Computed values

ScMgSi (space group Pnma); DFT (r2SCAN); heat of formation -0.5 eV/atom
Cu4AgSb (space group F-43m); DFT (r2SCAN); DOS at the Fermi level 0.13 per eV per atom
PdSiTe4 (space group Cmc21); r2SCAN+rVV10; Pd–Si nearest-neighbor distance 2.33 Å; Si–Te nearest-neighbor distance 2.62 Å; Pd–Te nearest-neighbor distance 2.73 Å; minimum Te–Te interatomic distance 2.74 Å
C14H12CuN4O4 (space group C2/c); r2SCAN+rVV10; N 2p electron count per atom (filled states) 3.7; band center ε_2p − E_VBM of occupied N states -5.88 eV; H 1s electron count per atom (filled states) 0.7; band center ε_1s − E_VBM of occupied H states -7.19 eV
ZrCuGeP (space group P4/nmm); DFT (r2SCAN); L* value 75; CIELAB a* -1; colour coordinate b* 2; C* (CIELAB color) 2
Ca6P3O (space group Cmc21, orthorhombic); r2SCAN+rVV10; heat of formation -1.6 eV/atom
Tb(OH)2Cl (space group P21/m, monoclinic); r2SCAN shifted to the HSE06 gap; refractive index at 589 nm nearly normal to the bc plane 1.79; refractive index at 589 nm for light polarized along b 1.84; n(589 nm) at 6° from c 1.84
MgGa2Al2 (space group C2/c, monoclinic); DFT (r2SCAN); bare intraband plasma frequency ħω_p 7.96 eV; minimum Drude plasma frequency over polarization directions 7.23 eV; lowest bulk plasmon energy 14.13 eV; negative of the ratio of the real to the imaginary part of the permittivity at 633 nm 1.9; percentage of solar radiation absorbed by an opaque slab 12 %; luminous transmittance of a 10 nm thick film 9 %
Ni3Ir (space group Pmm2, orthorhombic); DFT (r2SCAN); Im ε_inter at ħω = 3 eV 15; Im ε_inter at ħω = 5 eV 5.2
Fr3MnBr5 (space group I4/mcm, tetragonal); r2SCAN+U+rVV10 shifted to the HSE06 gap; E_onset (direct absorption, α = 1/μm) 4.77 eV; computed optical absorption onset relative to Eg 0.15 eV; E_onset (direct absorption, α = 10/μm) 5.94 eV; α_direct at λ = 589 nm 0.00 per μm; theoretical maximum power conversion efficiency of a 0.5 μm thick solar cell from direct absorption 0.0 %
C26H32Cl4N4O2Pt (space group P-1, triclinic); r2SCAN+rVV10 shifted to the HSE06 gap; zero-frequency electronic refractive index 1.79; optical permittivity ε_opt 3.20; 589 nm refractive index 1.84; birefringence Δn at long wavelengths 0.222; optical anisotropy Δn (589 nm) 0.252; E_onset (direct absorption, α = 1/μm) 3.15 eV
Mo4BeB3 (space group Pmm2); DFT (r2SCAN); Mo 4d electron count per atom (filled states) 5.1; Mo 4d-band center vs. EF (occupied states) -3.52 eV; B 2p electron count per atom (filled states) 2.4; B 2p-band center vs. EF (occupied states) -5.00 eV